Simulation summary

Rb2ZrClI5 (space group I4mm) / r2SCAN+rVV10+SOC / calculated band gap 1.61 eV
Ca2AgIn (space group #225) / DFT (LDA) / calculated band gap 0.00 eV